Ca3Al2S5Se in R3 was studied in DFT (PBEsol), where its formation energy equals -1.50 eV/atom. Co2Fe2Ni3 in Cm (on the lattice of Co2Pd2Ni3) was studied in DFT (PBEsol), where its DOS near EF (about ±0.2 eV) equals 1.158 states/eV per atom, its spin polarisation of the electronic states near the Fermi level equals -70.62 % and its maximum site-projected spin moment equals 2.785 μ_B. Within hybrid DFT (HSE06), In4P2BiSb in Pm (Pm order with 83% unlike pairs) is found to have a theoretical Eg of 0.00 eV. LiFeO2 (lithium iron(III) oxide) in I4_1/amd was studied in DFT (r2SCAN), where its theoretical Eg equals 0.00 eV. BaAl4 in I4/mmm (-1.5% biaxial strain in the (001) plane) was studied in DFT (PBEsol), where its DOS near EF (about ±0.2 eV) equals 0.260 states/eV per atom, its elastic strain energy equals 3.207 meV atom⁻¹ and its average in-plane normal stress (+ tensile, − compressive) equals -1.553 GPa. Within hybrid DFT (HSE06), RbInBiH in R3m is found to have a theoretical Eg of 0.42 eV. Within PET-OMat-S (machine-learned potential), Os4Ni5 in I4/mmm is found to have a formation energy of 0.14 eV/atom. Within PET-OMAD-S (machine-learned potential), ordered Nb0.8Ta0.2C in I4/m is found to have a GH of 138.6 GPa, a Hill-averaged Young's modulus of 356.2 GPa, a single-crystal elastic constant C11 of 521.9 GPa, a single-crystal elastic constant C12 of 173.6 GPa, a single-crystal elastic constant C13 of 131.9 GPa and a single-crystal elastic constant C33 of 568.8 GPa. NbWMoSe6 in Cm was studied in r2SCAN+D3(BJ), where its cell length a equals 12.89 Å, its b-axis lattice constant equals 3.363 Å, its c lattice constant equals 10.07 Å, its calculated density equals 7.498 g cm⁻³, its average nearest-neighbor distance ⟨dNN⟩ equals 2.534 Å and its conventional unit-cell parameter β equals 120.8 degrees. Within AM05, LaAgSbF in P4/nmm (-2% uniaxial strain along [001]) is found to have a DOS near EF (about ±0.2 eV) of 0.035 states/eV per atom. ordered InSbS1.5Te1.5 in P2/m was studied in r2SCAN+D3(BJ), where its calculated density equals 5.768 g cm⁻³, its average nearest-neighbor distance ⟨dNN⟩ equals 2.712 Å, its cell length a equals 6.848 Å, its b-axis lattice constant equals 4.043 Å, its c lattice constant equals 10.04 Å and its conventional unit-cell parameter β equals 99.48 degrees. Within DFT (r2SCAN), Ga4SnSb2Te in Cm is found to have a calculated density of 5.399 g cm⁻³, an average nearest-neighbor distance ⟨dNN⟩ of 2.638 Å, a cell length a of 12.37 Å, a b-axis lattice constant of 8.751 Å, a c lattice constant of 14.48 Å and a conventional unit-cell parameter β of 115.2 degrees.